Simulation summary

LiSrAs (space group Pnma), (0 1 0) facet, 4.5 Å thick film by PBEsol -> electron affinity (EA) 2.42 eV
Ga5AlPNAs4 (space group Cm) by AM05 (remark: doubtful: it includes the strain energy of another functional's geometry) -> E_mix (ref. Ga5AlN2As4 and Ga5AlP2As4, both Cm) 22.04 meV/atom
FeIr2Al4 (space group P4/mmm) by r2SCAN -> formation enthalpy -0.67 eV/atom
α-AgGaO2 (space group R-3m), Bi substituting for Ag, 1 in 13 by r2SCAN+D3(BJ) -> total spin magnetic moment of the cell 2 Bohr magnetons, largest atomic spin magnetic moment 0.242 Bohr magnetons
Ag3CuIn4Te8 (space group P-4), Bi substituting for Te (next to 1 Ag, 1 Cu and 2 In), 1 in 16 by rMS-RPBEl (remark: doubtful: it includes the strain energy of another functional's geometry) -> ΔE_sub 1.17 eV
Ti2Pd9Ge (space group P4/mmm), neutral Ge vacancy, 48-atom cell by HSE06 -> electronic density of states near the Fermi level (within about 0.4 eV) 0.235 states/eV per atom
Mo2C (space group R-3m), (11-20) surface, 10.4 Å film by r2SCAN -> vacuum work function 4.01 eV; vs lab value: Mo2C (phase not stated): work function = 4.74 eV
CrSbSe (space group P213), (0 0 1) facet, 6.3 Å thick film by PBEsol -> largest atomic spin magnetic moment 2.930 Bohr magnetons